Computed values

HISS predicts that a Ge-site vacancy close to the SiO2/Si0.25Ge0.75(001) interface with relaxed Si0.25Ge0.75 (Si0.25Ge0.75 side of interface 2, d = 2.1 Å, NN = 2 Ge + 2 Si) (remark: one site in one model; one charge is only metastable; not converged with the cell's size; the same calculation in HSE06 missed its lab check) has a transition level above valence band of Si0.25Ge0.75 (+1/0) of -0.04 eV.